Computed values

Calculations on Al$_\text{Zn}$ in double perovskite La$_2$ZnPtO$_6$ with r2SCAN with HSE06 band edges yield a (+/0) level relative to the valence band maximum of 2.47 eV and a (+/0) level's depth below the conduction band minimum of 0.88 eV.